First-principles data

[r2SCAN] Hf2Co2Al (Cmmm): average QTAIM atomic volume of Hf = 14.9 Å³, average QTAIM atomic volume of Co = 18.3 Å³, average QTAIM atomic volume of Al = 14.5 Å³
[r2SCAN] SmCoGa2 (Cmmm): average QTAIM atomic volume of Sm = 19.2 Å³, average QTAIM atomic volume of Co = 15.8 Å³, average QTAIM atomic volume of Ga = 19.6 Å³
[r2SCAN+rVV10] SbF3 (P4/nmm): average QTAIM atomic volume of Sb = 19.2 Å³, average QTAIM atomic volume of F = 16.7 Å³
[r2SCAN] CaAgSn (Imm2): average QTAIM atomic volume of Ca = 14.7 Å³, average QTAIM atomic volume of Ag = 26.8 Å³, average QTAIM atomic volume of Sn = 32.4 Å³
[r2SCAN] Y4MgAgZn2 (R-3m): average QTAIM atomic volume of Y = 18.7 Å³, average QTAIM atomic volume of Mg = 18.0 Å³, average QTAIM atomic volume of Ag = 32.2 Å³, average QTAIM atomic volume of Zn = 33.5 Å³
[r2SCAN] Na3AcPu2S6 (C2/m): average QTAIM atomic volume of Na = 9.8 Å³, average QTAIM atomic volume of Ac = 24.4 Å³, average QTAIM atomic volume of Pu = 20.8 Å³, average QTAIM atomic volume of S = 34.3 Å³
[r2SCAN+rVV10] FeTiTe3 (P21/m): average QTAIM atomic volume of Fe = 13.8 Å³, average QTAIM atomic volume of Ti = 11.2 Å³, average QTAIM atomic volume of Te = 36.8 Å³
[r2SCAN+rVV10] Y6CTe5 (C2/m): average QTAIM atomic volume of Y = 16.8 Å³, average QTAIM atomic volume of C = 23.6 Å³, average QTAIM atomic volume of Te = 39.8 Å³
[r2SCAN+rVV10] Pt2BiTe (P-3m1): average QTAIM atomic volume of Pt = 21.0 Å³, average QTAIM atomic volume of Bi = 20.9 Å³, average QTAIM atomic volume of Te = 31.1 Å³
[r2SCAN+U] RbPb2Co2F11 (Imm2): average QTAIM atomic volume of Rb = 27.6 Å³, average QTAIM atomic volume of Pb = 20.0 Å³, average QTAIM atomic volume of Co = 7.1 Å³, average QTAIM atomic volume of F = 14.4 Å³
[r2SCAN] LaSeF (P63/mmc): average QTAIM atomic volume of La = 19.8 Å³, average QTAIM atomic volume of Se = 31.9 Å³, average QTAIM atomic volume of F = 12.0 Å³
[r2SCAN+U+rVV10] HgCrSbCl6 (P312): average QTAIM atomic volume of Hg = 44.9 Å³, average QTAIM atomic volume of Cr = 9.2 Å³, average QTAIM atomic volume of Sb = 18.7 Å³, average QTAIM atomic volume of Cl = 30.1 Å³
[r2SCAN] NdNiIn4 (Cmcm): average QTAIM atomic volume of Nd = 22.2 Å³, average QTAIM atomic volume of Ni = 16.4 Å³, average QTAIM atomic volume of In = 23.9 Å³
[r2SCAN] NiIr2Sn4 (R-3m): average QTAIM atomic volume of Ni = 14.0 Å³, average QTAIM atomic volume of Ir = 23.1 Å³, average QTAIM atomic volume of Sn = 19.4 Å³
[r2SCAN] CaY2ScSe4 (P2/m): average QTAIM atomic volume of Ca = 13.0 Å³, average QTAIM atomic volume of Y = 16.1 Å³, average QTAIM atomic volume of Sc = 12.4 Å³, average QTAIM atomic volume of Se = 32.3 Å³
[r2SCAN+rVV10] CdAs2 (Pna21): average QTAIM atomic volume of Cd = 24.8 Å³, average QTAIM atomic volume of As = 28.2 Å³